First-principles data

DFT-PBEsol run on In4PBi2Sb (I-4, tetragonal) finished: formation enthalpy = -0.02 eV/atom
DFT-r2SCAN run on Ca2TiGeO6 (I4/m) finished: formation enthalpy = -3.01 eV/atom